First-principles data

Compound & Symmetry & System & Functional & Distance from the Ag atom to its nearest neighbour, P (charge -2) [Å] & Displacement of the Ag atom from the lattice site (charge -2) [Å] \\
\hline
zinc-blende aluminum phosphide & F-43m & point defect Ag_Al & DD-RSH-CAM & 2.44 & 0.06 \\